DFT results

r²SCAN with HSE06 band edges predicts that antisite Ga on the Nb sublattice (GaNb) in Ga1 Nb1 O6 Sr2 in I4/m, #87 (remark: further charges may be stable) has a number of unpaired electrons in the 0 charge state of 2, a number of unpaired electrons in the -1 charge state of 1 and a number of unpaired electrons in the -2 charge state of 0.00.

DFT-r2SCAN predicts that the Ca7 In3 O2(110) surface in Cmmm, #65 (terminated by a half-occupied layer of Ca, with CaO, Ca and In beneath) has a Ca surface-atom displacement along the outward normal, referenced to the slab center of -0.07 angstrom.

r²SCAN+rVV10 with HSE06 band edges predicts that antisite Si on the Te sublattice (SiTe) in Al2 Si1 Te1 in I-42d, #122 (growth conditions most conducive to defect formation) has a formation energy ΔEf with the Fermi level at the center of the bandgap of 1.54 eV.

DFT-r2SCAN gives the Ho1 In1 Pd1(11-21) surface in P-62m, #189 (PdIn-terminated, with Ho beneath and, on the other side, terminated by 2 Pd, with 2 Ho beneath) an average surface energy of the two slab faces of 1.16 J m-2 and a half the trace of the mean surface stress tensor (tensile positive) of 1.1 N/m.

DFT-r2SCAN predicts that the (10-10) surface of Sr5Ta4O15 in P-3c1 (ending in O over Sr2TaO2, from the bulk band edges) has an electron affinity (EA) of 2.06 eV.

r²SCAN with HSE06 band edges predicts that an Al-on-Be substitution (AlBe) in Be3 Se4 Zn1 in P-43m, #215 has a number of unpaired electrons in the +1 charge state of 0.00, a number of unpaired electrons in the 0 charge state of 1 and a number of unpaired electrons in the -1 charge state of 0.00.

DFT-HSE06 predicts that a Sr-on-Hf substitution next to the H interstitial (Sr_{Hf}–Hᵢ) in HfZrO₄ (HZO) in Pc, #7 (long-range-ordered alloy) has a binding energy Eb ((Sr_{Hf}–Hᵢ) (q = -1) from Sr_{Hf} (q = -2) + Hᵢ (q = +1), energy cost of separating the pair) of 0.48 eV and a binding energy Eb ((Sr_{Hf}–Hᵢ) (q = -3) from Sr_{Hf} (q = -2) + Hᵢ (q = -1), energy cost of separating the pair) of 0.39 eV.

r²SCAN with HSE06 band edges predicts that a Se-on-As substitution (SeAs) in AlAs (aluminum arsenide) (remark: further charges may be stable) has an ε(+/0) − Ev of 2.05 eV and an Ec − ε(+/0) of 0.04 eV.

r²SCAN+rVV10 with HSE06 band edges predicts that a vacancy on the Al sublattice (VAl) in Al1 Ga3 Sb4 in P-43m, #215 (remark: further charges may be stable) has a PL band width W(300 K) for electron capture by the -2 state of 0.22 eV.

DFT-r2SCAN predicts that Fe diffusing interstitially in La₂O₃ (lanthanum oxide) (hexagonal, singly positive, unpaired electrons: 3) (remark: this method missed its lab check) has an activation energy for migration in the (0 0 1) plane of 0.75 eV.

DFT-HSE06 gives a random alloy of Y1.5La0.5O3 in Ia-3 a bandgap calculated with spin–orbit coupling (SOC) of 5.32 eV, a computed minimum direct energy gap of 5.47 eV and a computed bandgap bowing coefficient b of 0.89 eV.

r²SCAN with HSE06 band edges gives an Al-on-Ti substitution (AlTi) in double perovskite lanthanum zinc titanate (growth conditions most conducive to defect formation) a formation energy ΔEf with the Fermi level at the center of the bandgap of -0.28 eV.

DFT-HSE06 predicts that the Ga2 Mg1 Se3 Te1(001) surface in P1, #1 (terminated by a half-occupied layer of Ga, with Te beneath, from the bulk band edges) has an electron affinity (EA) of 3.30 eV.

DFT-r2SCAN predicts that a single barium impurity atom in white tin (tin) (remark: it replaces Sn) has a heat of solution ΔH_sol from the pure element of -1.30 eV, a solute relaxation volume of 30.2 Å³ per solute atom and a binding energy Eb of the most strongly bound adjacent solute–vacancy pair of 0.90 eV.

DFT-r2SCAN gives the Ca1 Cu3 O4(111) surface in Pm-3n, #223 (Ca-terminated, with Cu₃O₄ beneath and, on the other side, Cu₃O₄-terminated, with Ca beneath) an average surface energy of the two slab faces of 1.28 J m-2 and a half the trace of the mean surface stress tensor (tensile positive) of 1.1 N/m.

r²SCAN with HSE06 band edges predicts that an O-on-F substitution (OF) in ZrF₄ (zirconium tetrafluoride) in P2₁/c, #14 (4e Wyckoff site, (x, y, z) = (0.01, 0.04, 0.71)) has a ZPL energy for electron capture by the 0 charge state of 4.31 eV, a structural relaxation energy after a defect of charge 0 captures an electron of 2.08 eV, a mean phonon energy Eph for capture of an electron by the 0 charge state of 49 meV, a Huang–Rhys factor (lower bound) for electron capture in the 0 charge state of 42.9, a classical barrier for nonradiative electron capture in the 0 charge state of 0.60 eV and a vertical emission energy for radiative electron capture by the 0 state of 2.23 eV.